{"compound": "orthorhombic GaIn2P3", "space_group": "No. 31", "system": "Ge-for-Ga substitution, 1 out of 4", "method": "DFT (r2SCAN)", "remark": "doubtful", "energy of substitution [eV]": 1.62}
{"compound": "rhombohedral Ba3NaSbO6", "space_group": "No. 167", "system": "neutral Na-on-Ba antisite, 44-atom supercell", "method": "DFT (r2SCAN)", "average outward relaxation of the first-neighbor shell around the defect [Å]": 0.019, "maximum host-atom displacement Δr_max [Å]": 0.085}
{"compound": "orthorhombic Co3NbTi2", "space_group": "No. 74", "method": "DFT-PBEsol", "average volume per atom [Å³/atom]": 12.9}
{"compound": "monoclinic ordered HfNbS2.5Te1.5", "space_group": "No. 6", "method": "r2SCAN+D3(BJ)", "density of states N(E) averaged over approximately E_F ± 0.4 eV [states/eV per atom]": 0.476}